First-principles data

crystal & space group & functional & formation energy from the elements [eV per atom] \\
\hline
MnFeSbO6 & P4_2nm & r2SCAN+rVV10 & -1.79 \\
RbBiCo2O5 & Cmc2_1 & r2SCAN+rVV10 & -1.33 \\
sodium hexathiohypodiphosphate & C2/m & r2SCAN meta-GGA & -1.01 \\
KAgZnTe2 & Cmme & r2SCAN+rVV10 & -0.65 \\
AuBe & Pm-3m & DFT (PBE) & -0.12 \\
BiSbO3 & I4_1md & DFT (PBE) & -1.22 \\
YHfNbO6 & P-1 & DFT (PBE) & -3.22 \\
AgCo2CrSe4 & C2/m & r2SCAN meta-GGA & -0.41 \\
Zr2Ni3Si4 & Cmce & r2SCAN meta-GGA & -0.81 \\
HfMoAs & Pnma & r2SCAN meta-GGA & -0.63 \\
lutetium dodecaboride & Fm-3m & DFT (PBE) & -0.24 \\
potassium metaarsenite & Ibam & r2SCAN meta-GGA & -1.63 \\